{"formula": "ThOsSi3", "sg": "I4mm", "case": "neutral Th-on-Os antisite, 25-atom cell, from the pure elements", "xc": "GGA-PBEsol", "E_form [eV]": 5.41}
{"formula": "niobium diboride", "sg": "P3̄m1, no. 164", "case": "substitutional tungsten impurity at the niobium site (W_Nb), site fraction 1/18", "xc": "r2SCAN+SOC", "substitution energy [eV]": 2.15}